Calculated properties

Formula  Space group  Case  Theory  Remark  Result
yttrium aluminum garnet (Y3Al5O12)  -  antimony-for-yttrium substitution  G0W0 from r2SCAN + r2SCAN relaxation energies  a charge may not be stable; the host's gap may be too narrow; not converged with the cell's size; not checked against measurements  (+/2+) CTL above the VBM 2.76 eV; (0/+) CTL above the VBM 2.70 eV
hexagonal La2O3  P-3m1  Fe on La's site, in its lowest form at each charge  DD-r2SCAN  not checked against measurements  (0/+) CTL above the VBM 1.22 eV; pressure coefficient of the (+1/0) charge transition level with respect to the valence band edge -6 meV/GPa; pressure coefficient of the depth of the (+1/0) charge transition level below the conduction band edge 9 meV/GPa
Rh on Mo's site in free-standing monolayer 2H-MoS2  -  -  r2SCAN+rVV10  such values missed their lab check  (+/2+) CTL above the VBM -0.36 eV; (+/2+) CTL below the CBM 2.13 eV; (+2/+1) charge transition level relative to the vacuum level -6.52 eV; (0/+) CTL above the VBM 0.53 eV; donor ionization energy (0/+) 1.24 eV; (+1/0) charge transition level relative to the vacuum level -5.63 eV
zinc-blende GeSi  F-43m  Ag on Ge's site  DD-RSH-CAM  less sure for a partly filled d or f shell; a charge may not be stable  (2-/-) CTL above the VBM 0.91 eV; (2-/-) CTL below the CBM 0.10 eV
2H-tungsten(IV) selenide  -  rhodium-for-tungsten substitution  DD-RSH-CAM  less sure for a partly filled d or f shell; a charge may not be stable  (2-/-) CTL above the VBM 1.40 eV; (2-/-) CTL below the CBM 0.11 eV
beta-Ga2O3  C2/m  As on O's site, on the O site with 3 Ga neighbours at a mean 1.87 Å, net spin 0 μB at charge +1 and 1 μB at charge 0, in a metastable form at charge 0  HISS  one charge is never the lowest (negative U); this method missed its lab check  (0/+) CTL above the VBM 4.36 eV; donor ionization energy (0/+) 1.03 eV
aluminum atom replacing hafnium in a free-standing 1T-HfS2 monolayer  -  -  r2SCAN+rVV10  such values missed their lab check  (-/+) CTL above the VBM 0.01 eV; (-/+) CTL below the CBM 1.62 eV; (+1/-1) charge transition level relative to the vacuum level -6.70 eV
LiNbO3-type lithium metatantalate  -  copper-for-lithium substitution  G0W0 from r2SCAN + r2SCAN relaxation energies  less sure for a partly filled d or f shell; the host's gap is unsure; not converged with the cell's size; not checked against measurements  (0/+) CTL above the VBM 3.81 eV
wurtzite gallium mononitride  -  nickel interstitial defect, in its lowest form at each charge  DD-r2SCAN  not checked against measurements  (0/+) CTL above the VBM 2.68 eV; pressure coefficient of the (+1/0) charge transition level with respect to the valence band edge 11 meV/GPa; pressure coefficient of the depth of the (+1/0) charge transition level below the conduction band edge 27 meV/GPa
B3 aluminum monophosphide  -  magnesium-for-aluminum substitution  r2SCAN with HSE06 band edges + a polaron self-interaction correction  may be too deep; this method missed its lab check  acceptor ionization energy (-/0) 0.49 eV; (-/0) CTL below the CBM 1.79 eV
macedonite (lead(II) titanate)  -  arsenic-for-lead substitution  r2SCAN with HSE06 band edges + a polaron self-interaction correction  the host's gap is unsure; this method missed its lab check  (0/+) CTL above the VBM 2.86 eV; donor ionization energy (0/+) 0.20 eV
cubic yttrium sesquioxide  -  carbon interstitial defect  r2SCAN with HSE06 band edges  a lower state may be missing; the host's gap may be too narrow  (+/2+) CTL above the VBM 3.00 eV; (+/2+) CTL below the CBM 2.65 eV; (2-/-) CTL above the VBM 4.67 eV; (2-/-) CTL below the CBM 0.98 eV
zinc-blende GaP  F-43m  Ta on Ga's site  r2SCAN with HSE06 band edges  spin-orbit coupling matters here, and is left out; less sure for a partly filled d or f shell  (+/2+) CTL above the VBM 0.33 eV; (+/2+) CTL below the CBM 1.93 eV; (0/+) CTL above the VBM 0.80 eV; donor ionization energy (0/+) 1.46 eV; acceptor ionization energy (-/0) 2.09 eV; (-/0) CTL below the CBM 0.17 eV
V_W point defect in a suspended 2H-WS2 monolayer  -  -  HSE06 hybrid DFT  such values missed their lab check  (0/+) CTL above the VBM -0.04 eV; donor ionization energy (0/+) 2.41 eV; (+1/0) charge transition level relative to the vacuum level -6.16 eV; acceptor ionization energy (-/0) 1.28 eV; (-/0) CTL below the CBM 1.09 eV; (0/-1) charge transition level relative to the vacuum level -4.84 eV
4H-SiC  P63mc  Mn on C's site, on the 2a site with 4 Si neighbours at a mean 1.89 Å  G0W0 from r2SCAN + r2SCAN relaxation energies  less sure for a partly filled d or f shell; the host's gap may be too narrow; not converged with the cell's size; not checked against measurements  acceptor ionization energy (-/0) 2.71 eV
cubic diamond (carbon)  -  silver interstitial defect  DD-RSH-CAM  a lower state may be missing; not converged with the cell's size; less sure for a partly filled d or f shell; this method missed its lab check  (0/+) CTL above the VBM 2.38 eV; donor ionization energy (0/+) 3.18 eV; acceptor ionization energy (-/0) 3.81 eV; (-/0) CTL below the CBM 1.75 eV
HfSiO4  I41/amd  P on Si's site, net spin 1 μB at charge -2 and 0 μB at charge -3  r2SCAN meta-GGA  one charge is never the lowest (negative U); it has rearranged away from the named sites; this method missed its lab check  (3-/2-) CTL above the VBM 5.02 eV; (3-/2-) CTL below the CBM 0.98 eV
quartz (silicon(IV) oxide)  P3_221, #154  hydrogen interstitial defect adjacent to a magnesium-for-silicon substitution, net spin 0 μB at charge +1 and 1 μB at charge 0, in a metastable form at charge 0  HSE06 hybrid DFT  it has rearranged away from the named sites  (0/+) CTL above the VBM 1.75 eV; donor ionization energy (0/+) 6.07 eV
α-aluminum(III) oxide  -  arsenic interstitial defect  r2SCAN with HSE06 band edges  a lower state may be missing; an unsure finite-size correction; the host's gap may be too narrow  (+/3+) CTL above the VBM 4.30 eV; (+/3+) CTL below the CBM 3.81 eV
ordered GeSe0.75S0.25  P-1, #2  carbon-for-germanium substitution, an ordered alloy, on the 2i site with 3 Se neighbours at a mean 2.55 Å  DD-RSH-CAM  a charge may not be stable  (+/2+) CTL above the VBM 0.17 eV; (+/2+) CTL below the CBM 1.25 eV
monoclinic HfO2  P21/c  Nb on Hf's site  r2SCAN with HSE06 band edges  less sure for a partly filled d or f shell; the host's gap may be too narrow; this method missed its lab check  (0/+) CTL above the VBM 3.78 eV; donor ionization energy (0/+) 1.90 eV; acceptor ionization energy (-/0) 4.39 eV; (-/0) CTL below the CBM 1.29 eV
ordered Hf0.5Zr0.5O2  Cmmm, #65  titanium-for-hafnium substitution  G0W0 from r2SCAN + r2SCAN relaxation energies  less sure for a partly filled d or f shell; the host's gap may be too narrow; not converged with the cell's size; not checked against measurements  acceptor ionization energy (-/0) 3.89 eV
α-aluminium trifluoride  R-3c, #167  boron interstitial defect  HSE06 hybrid DFT  a lower state may be missing; the host's gap may be too narrow; this method missed its lab check  (+/3+) CTL above the VBM 5.21 eV; (+/3+) CTL below the CBM 5.33 eV; (0/+) CTL above the VBM 6.50 eV; donor ionization energy (0/+) 4.04 eV; acceptor ionization energy (-/0) 8.00 eV; (-/0) CTL below the CBM 2.53 eV
substrate-free 1L 2H-MoSe2 containing an intralayer C interstitial  -  -  r2SCAN+rVV10 + SOC  such values missed their lab check  (+/2+) CTL above the VBM -0.61 eV; (+/2+) CTL below the CBM 2.07 eV; (+2/+1) charge transition level relative to the vacuum level -6.09 eV
(SH)_N in free-standing monolayer h-BN  -  -  HSE06 hybrid DFT  such values missed their lab check  (0/+) CTL above the VBM -0.31 eV; (+1/0) charge transition level relative to the vacuum level -6.88 eV; acceptor ionization energy (-/0) 5.97 eV; (0/-1) charge transition level relative to the vacuum level -0.60 eV
ZnInGaO4  R3m  Re on Zn's site  HSE06 hybrid DFT  spin-orbit coupling matters here, and is left out; less sure for a partly filled d or f shell; a charge may not be stable; an unsure finite-size correction; the carriers may be the host's own; the host's gap may be too narrow  (4+/5+) CTL above the VBM 0.12 eV; (4+/5+) CTL below the CBM 2.91 eV
wurtzite AlN  P63mc  vacancy of Al, net spin 1 μB at charge -2 and 0 μB at charge -3, in a metastable form at charge -2  HISS  this method missed its lab check  (3-/2-) CTL above the VBM 3.33 eV; (3-/2-) CTL below the CBM 3.29 eV
La dissolved interstitially in amorphous silicon nitride SiN:H with 20% H  -  mean over cells' lowest sites  r2SCAN meta-GGA  not checked against measurements; the glass is a bond-switching model; charge or spin leaves the guest in some cells; the guest binds to a flaw of the glass in some cells  (0/+) CTL above the VBM 3.10 eV
rutile tin(IV) oxide  P4_2/mnm, #136  boron-for-oxygen substitution  DD-RSH-CAM  an unsure finite-size correction; the host's gap may be too wide  (3+/5+) CTL above the VBM 2.60 eV; (3+/5+) CTL below the CBM 1.54 eV
wurtzite cadmium monosulfide  -  lanthanum-for-cadmium substitution  DD-RSH-CAM + a hydrogenic model with r2SCAN's band mass  less sure for a partly filled d or f shell; this method missed its lab check  (0/+) CTL above the VBM 2.78 eV; donor ionization energy (0/+) 0.03 eV
rutile germanium(IV) oxide  -  silicon interstitial defect  DD-RSH-CAM + a hydrogenic model with r2SCAN's band mass  a lower state may be missing; the host's gap may be too wide; this method missed its lab check  (+/2+) CTL above the VBM 5.15 eV; (+/2+) CTL below the CBM 0.09 eV; (0/+) CTL above the VBM 5.21 eV; donor ionization energy (0/+) 0.02 eV
rutile (titanium(IV) oxide)  -  lithium-for-titanium substitution  DD-RSH-CAM  -  (0/+) CTL above the VBM 0.95 eV; donor ionization energy (0/+) 3.14 eV